First-principles data

With DD-PBE0 on HSE06 geometries, we obtain for As replacing N adjacent to Fe replacing Ga in gallium nitride (charge +1, spin 2, about C3v symmetry, nucleus: Ga with 4 N at 1.94 to 2.00 Å, 4.66 Å from the atom with the most spin) (remark: may be spin-contaminated; the isotropic part lacks core polarization) a ⁶⁹Ga isotropic hyperfine coupling of 1.60 MHz and a Ga-69 dipolar hyperfine constant A_dip (A∥ = A_iso + 2A_dip) of 0.54 MHz.